{"compound": "ZnSiN2", "space_group": "I-42d", "system": "+2% biaxial strain in the (110) plane", "method": "PET-OMat-S (machine-learned potential)", "strain energy per atom [meV/atom]": 10.20, "average in-plane stress (σxx + σyy)/2 (tensile > 0) [GPa]": 7.574}
{"compound": "ScAgGa", "space_group": "P-6m2", "system": "+1.5% axial strain in the [1-100] direction", "method": "r²SCAN", "unit-cell edge length a [Å]": 4.510, "lattice parameter c [Å]": 3.182, "density [g/cm³]": 6.658, "average nearest-neighbour interatomic distance [Å]": 2.732, "d_min(Ga–first shell) [Å]": 2.585, "first-shell Ga bond distance (max.) [Å]": 2.605}
{"compound": "CsRbGeBr4", "space_group": "I4mm", "system": "+2% equibiaxial strain in (110)", "method": "r²SCAN", "strain energy per atom [meV/atom]": 2.731, "average in-plane stress (σxx + σyy)/2 (tensile > 0) [GPa]": 0.557}
{"compound": "NbTa2W3", "space_group": "P4/mmm", "method": "r²SCAN", "out-of-plane (c-axis) ρλ product [10⁻¹⁶ Ω m²]": 7.236}
{"compound": "Hf4ZnSnN2", "space_group": "P-6m2", "method": "LDA+SOC", "DOS within ~0.2 eV of EF [states/eV per atom]": 0.350}
{"compound": "ScZnInO4", "space_group": "Imma", "method": "PBEsol", "arithmetic mean of the Voigt and Reuss shear moduli [GPa]": 65.01, "VRH-averaged elastic modulus E [GPa]": 171.1, "Poisson's ratio (Voigt–Reuss–Hill average)": 0.316, "longitudinal acoustic velocity (polycrystalline average) [km/s]": 6.559, "transverse acoustic velocity vT in polycrystalline form [km/s]": 3.402}
{"compound": "In3Al2SbAs4", "space_group": "R3m", "method": "LDA", "average volume per atom [Å³/atom]": 26}
{"compound": "ZrTi5N6", "space_group": "P-3m1", "method": "PET-OMAD-S (machine-learned potential)", "arithmetic mean of the Voigt and Reuss shear moduli [GPa]": 156.4, "VRH-averaged elastic modulus E [GPa]": 392.1, "stiffness matrix element C11 [GPa]": 460.8, "stiffness matrix element C12 [GPa]": 148.2, "stiffness matrix element C13 [GPa]": 186.2, "stiffness matrix element C33 [GPa]": 422.3}